Simulation summary

- one In atom on free-standing monolayer 1H-MoS2 with O in place of both S atoms of one column: r2SCAN+rVV10 (remark: not checked against measurements) penetration barrier through the sheet from the landing site 6.62 eV
- amorphous InZnO_x (In/Zn = 1/5), Zn atom (bonded to 4 O; 2.88 Å from the defect) at an O vacancy holding two H (charge +2; as one H on metal and a hydroxyl; the missing O was bonded to 2 In and 2 Zn; nearest metals Zn at 1.9 Å, Zn at 1.9 Å, In at 2.6 Å, In at 2.9 Å and Zn at 3.3 Å): r2SCAN meta-GGA (remark: not checked against measurements; a learned potential made the glass; without the cell's charged background, about 0.2 eV higher per unit of positive charge; with the core hole its sign may differ) initial-state Zn 1s binding energy relative to the average for zinc in the defect-free film -0.40 eV, ΔE<sub>B</sub>(Zn 1s, initial state) with respect to the same site in the defect-free cell -0.07 eV
- Ni(CO)<sub>4</sub>/H<sub>2</sub>O<sub>2</sub> process for Ni, Ni(CO)<sub>4</sub>(g) + 4 H<sub>2</sub>O<sub>2</sub>(g) → Ni(s) + 4 CO<sub>2</sub>(g) + 4 H<sub>2</sub>O(g): r2SCAN+rVV10//rev-vdW-DF2 (remark: this method missed its lab check, putting depositions too far uphill) reaction energy (electronic) -14.54 eV, thermodynamic driving force as ΔG of reaction at 200 °C, each gas at 1 bar -16.09 eV, thermodynamic driving force as ΔG of reaction at 300 °C, each gas at 1 bar -16.40 eV, thermodynamic driving force as ΔG of reaction at 400 °C, each gas at 1 bar -16.71 eV
- amorphous InZnO_x (In/Zn = 1/1), O atom (neighbours Zn at 1.90 Å (which has 4 O), Zn at 1.97 Å (4 O), Zn at 2.01 Å (4 O), In at 2.07 Å (5 O); 2.3 Å from the defect) at an O vacancy (charge +2; the missing O was bonded to 2 In and 2 Zn; nearest metals In at 2.2 Å, Zn at 2.3 Å, Zn at 2.5 Å, In at 2.7 Å and Zn at 2.9 Å), 1 eV broadening, energies calibrated against the measured ZnO peak: r2SCAN with a full core hole (remark: such values missed their lab check; a learned potential made the glass; includes a lasting rearrangement of the glass) oxygen K-edge XAS onset (0.25 Mb cross-section threshold) 531.98 eV, O K-edge XAS centroid (528–548 eV) 538.80 eV, energy of the 1st of 3 peaks in the oxygen K-edge X-ray absorption spectrum 536.5 eV, energy position of oxygen K-edge XANES peak 2 of 3 540.4 eV, hν at O K-edge XAS peak 3 of 3 546.4 eV
- Ni<sub>2</sub>Si (dinickel silicide) (Pnma), Br<sub>i</sub>, Br on the Si site with the host atom pushed off it, p(HBr) = p(H<sub>2</sub>) = 1 bar, assuming no compound formation: RPBE on rescaled r2SCAN geometries (remark: not checked against measurements; the whole cell distorts with the interstitial, so it may depend much on the cell's size; the small cell strains the interstitial, raising its energy) log10 of the equilibrium concentration of dissolved Br in atoms per host atom at 100 °C -107.6, log10 of the equilibrium concentration of dissolved Br in atoms per host atom at 400 °C -61.9, log10 of the equilibrium concentration of dissolved Br in atoms per host atom at 800 °C -40.6
- amorphous In-Ga-Zn oxide (In:Ga:Zn = 5:1:6), O atom (neighbours Zn at 2.00 Å (which has 4 O), Zn at 2.01 Å (4 O), In at 2.14 Å (6 O), In at 2.34 Å (6 O)), defect-free, quenched sample 6, 1 eV broadening, energy scale calibrated to ZnO's measured peak: r2SCAN with half a core hole (remark: not checked against measurements; a learned potential made the glass) O K-edge absorption intensity at the top of peak 1 of 2 (as a cross section) 1.04 Mb, cross section at the 2nd of 2 maxima in the O K-edge NEXAFS 1.31 Mb
- rearranged form of bare monoclinic HfO2(001), then modified (added HCl: 0.9 per nm²), recoil ejection of Hf from the surface, 0 K, 1.06 nm² cell, Hf kicked outward along the normal, 5 Hf-O and 1 Hf-Cl bonds to the surface, 1.97 Å below the topmost atom: r2SCAN meta-GGA mean Hf–O anchoring bond length, pre-kick 2.09 Å, length of the Hf-Cl bond anchoring it to the surface prior to recoil 2.56 Å, Bader effective charge of the struck hafnium atom before momentum transfer 2.57 e, mean Bader charge on the bonded Cl neighbors before the kick -0.71 e, mean Bader charge on the bonded O neighbors before the kick -1.28 e
- amorphous SiO<sub>2</sub> with 4.1 OH groups/nm², C atom (in C12H28HfO4; bonded to 3 H and C; one of 8 alike) of reacted Hf(OiPr)4 (split into C9H21HfO3 (on O) and C3H7O (on Si)), θ = 0.34 nm⁻²: r2SCAN ΔSCF on r2SCAN+rVV10 geometries (remark: its lab check passed, but had no case like this; one small patch, and a learned potential made the glass; the surface is metastable, as it has a lower form; other products may be lower) C 1s binding energy (referenced to the vacuum level of the adsorbate-free surface, calibrated to one measured line) 290.05 eV